Calculations on the (101) surface of Hf4CoBi2 in I4/mcm (11.5 Å film) with PET-OMat-S (machine-learned potential) yield a specific surface energy of 1.36 J m-2.
With r2SCAN+SOC, we obtain for the (1 0 0) surface plane of tetragonal Mg2LaPt2 in #139 (6.1 Å film) (remark: doubtful: it includes the strain energy of another functional's geometry) a specific surface energy of 1.16 J m-2.
Calculations on the (11-20) surface of CrIr in P-6m2 (4.0 Å film) with r2SCAN+rVV10 (remark: doubtful: the cells may be in different spin or electronic states, so their differences needn't come from the stated change) yield a specific surface energy of 2.99 J m-2.
With PBEsol, we obtain for the (1 1 0) surface plane of L10 CoNi (8.6 Å film) a specific surface energy of 2.83 J m-2.
Calculations on the (0 1 0) surface plane of monoclinic Zr2CoGa in #11 (5.6 Å film) with vdW-DF3-opt2 (remark: doubtful: it includes the strain energy of another functional's geometry) yield a specific surface energy of 2.03 J m-2.
With SOGGA, we obtain for the (1 1 0) surface plane of tetragonal Ti3Fe4Ga in #123 (4.1 Å film) (remark: doubtful: it includes the strain energy of another functional's geometry) a specific surface energy of 2.45 J m-2.
With r2SCAN, we obtain for the (10-11) surface plane of rhombohedral Ti8Ta6Al in #148 (11.8 Å film) a specific surface energy of 2.41 J m-2.
Calculations on the (11-20) surface plane of trigonal CsLiHgF6 in #149 (8.2 Å film) with PBEsol (remark: doubtful: the cells may differ in a second way, such as a distortion that only some of them made, so their differences needn't come from the stated change) yield a specific surface energy of 0.13 J m-2.
Calculations on the (1 1 0) surface plane of monoclinic Pb3SSeTe in #12 (12.4 Å film) with PBEsol yield a specific surface energy of 0.30 J m-2.
With PET-OMat-S (machine-learned potential), we obtain for the (1 0 1) surface plane of tetragonal Nb4SiBi2 in #140 (11.1 Å film) a specific surface energy of 1.39 J m-2.
With r2SCAN, we obtain for the (1 0 0) surface plane of tetragonal ZnAl in #129 (4.2 Å film) a specific surface energy of 1.06 J m-2.
Calculations on the (0 0 1) surface plane of triclinic Cd2CuP2O8 in #2 (6.5 Å film) with HSE06 yield a specific surface energy of 0.33 J m-2.
With SevenNet-0 (machine-learned potential), we obtain for the (10-10) surface plane of hexagonal MnCuGa in #194 (10.6 Å film) a specific surface energy of 1.28 J m-2.
Calculations on the (1 0 0) surface plane of monoclinic NbW2Mo8 in #12 (16.8 Å film) with r2SCAN yield a specific surface energy of 3.72 J m-2.
Calculations on the (1 0 0) surface plane of tetragonal Mn2Zr2CGe2 in #139 (9.5 Å film) with HSE06 (remark: doubtful: it includes the strain energy of another functional's geometry) yield a specific surface energy of 1.75 J m-2.
With HSE06, we obtain for the (11-20) surface plane of trigonal InBP2 in #156 (3.6 Å film) (remark: doubtful: it includes the strain energy of another functional's geometry) a specific surface energy of 0.04 J m-2.